Calculated properties

## Zn6NiIrBa2 (R-3m), (11-20) face, d_slab = 13.2 Å
HISS results
remark: doubtful: it includes the strain energy of another functional's geometry
specific surface energy: 0.98 J/m²

## BaPd2Ge (R-3m), (11-20) surface, 8.7 Å film
rMS-RPBEl results
remark: doubtful: it includes the strain energy of another functional's geometry
specific surface energy: 0.81 J/m²

## Ni4Cu (I4/m), (110) surface, 11.7 Å film
hybrid DFT (HSE06) results
remark: doubtful: it includes the strain energy of another functional's geometry
specific surface energy: 1.43 J/m²

## Mg2Y3Au2AgIn (Amm2), (110) surface, 7.7 Å film
PET-OMat-S (machine-learned potential) results
specific surface energy: 1.03 J/m²

## K6O2Se (P-31m), (11-20) face, d_slab = 3.4 Å
DFT (LDA) results
remark: doubtful: it includes the strain energy of another functional's geometry
specific surface energy: 0.37 J/m²

## PdRb2F3Cl (Amm2), (110) face, d_slab = 7.1 Å
vdW-DF3-opt1 results
remark: doubtful: it includes the strain energy of another functional's geometry
specific surface energy: 0.30 J/m²

## TiLu2MgO6 (P21/c), (010) face, d_slab = 11.1 Å
DFT-PBEsol results
specific surface energy: 1.38 J/m²

## RhZrMg2 (P4mm), (110) face, d_slab = 6.9 Å
hybrid DFT (HSE06) results
remark: doubtful: it includes the strain energy of another functional's geometry
specific surface energy: 1.24 J/m²

## GaCaI3 (C2/m), (110) face, d_slab = 19.4 Å
PET-OMAD-S (machine-learned potential) results
specific surface energy: 0.17 J/m²

## D03 WTa3, (110) face, d_slab = 6.9 Å
optB88-vdW results
remark: doubtful: it includes the strain energy of another functional's geometry
specific surface energy: 2.77 J/m²

## Al2O3 (alumina) (C2/c), (010) face, d_slab = 11.5 Å
sX-LDA results
remark: doubtful: it includes the strain energy of another functional's geometry
specific surface energy: 1.93 J/m²
measured: Al2O3 (phase not stated): mean surface energy = 0.905 J/m² (face)

## NiScP (Pnma), (010) face, d_slab = 7.4 Å
AM05 results
remark: doubtful: it includes the strain energy of another functional's geometry
specific surface energy: 2.24 J/m²

## GeO2 (germanium dioxide) (C2/m), (001) face, d_slab = 19.6 Å
SOGGA results
remark: doubtful: it includes the strain energy of another functional's geometry
specific surface energy: 0.63 J/m²

## Pd3Ag (Pm-3m), (311) surface, 10.6 Å film
MACE-MPA-0 (machine-learned potential) results
specific surface energy: 1.45 J/m²

## Zn3Cd2MgS6 (P31m), (10-10) face, d_slab = 11.7 Å
DFT (r2SCAN) results
specific surface energy: 0.41 J/m²

## Ru5WSc4 (P4/mmm), (110) face, d_slab = 8.9 Å
SevenNet-l3i5 (machine-learned potential) results
specific surface energy: 1.60 J/m²

## Ni2Fe (P-62m), (10-10) face, d_slab = 5.9 Å
HSE12 results
remark: doubtful: it includes the strain energy of another functional's geometry
specific surface energy: 1.81 J/m²

## Cs2Pb2STe2 (C2/m), (010) surface, 7.9 Å film
GAM results
remark: doubtful: it includes the strain energy of another functional's geometry
specific surface energy: 0.20 J/m²

## FeYSi (P4/nmm), (100) face, d_slab = 12.0 Å
DFT-PBEsol results
specific surface energy: 1.91 J/m²

## AlSc2Y3N6 (C2/m), (010) face, d_slab = 9.8 Å
DFT-PBEsol results
specific surface energy: 2.28 J/m²

## Ca2PdCuAl4 (Amm2), (010) surface, 6.2 Å film
hybrid DFT (HSE06) results
remark: doubtful: it includes the strain energy of another functional's geometry
specific surface energy: 1.27 J/m²

## Sr3NiAg (C2/m), (110) surface, 12.0 Å film
WC results
remark: doubtful: it includes the strain energy of another functional's geometry
specific surface energy: 0.84 J/m²

## SrGaBi (Pnma), (100) surface, 12.5 Å film
HISS+SOC results
remark: doubtful: it includes the strain energy of another functional's geometry
specific surface energy: 0.69 J/m²

## MnAlSi (Pnma), (010) surface, 9.1 Å film
DFT-PBEsol results
specific surface energy: 2.67 J/m²